| compound | case | method | remark | ²⁷Al quadrupolar coupling constant [MHz] | EFG asymmetry (V_xx − V_yy)/V_zz |
|---|---|---|---|---|---|
| 2H-AlN | pair made of H at an interstitial site and an Al vacancy (H_i–V_Al), charge +1, spin 3/2, about Cs symmetry, nucleus: Al with 4 N at 1.87 to 1.88 Å, 1.88 Å from the atom with the most spin, mean of 2 alike, the lower in isotropic coupling's size of 2 such | hybrid DFT (HSE06) | a state with opposed spins is lower; the ground state is unsure; the sign means little, as η is near 1 | -3.17 | 0.95 |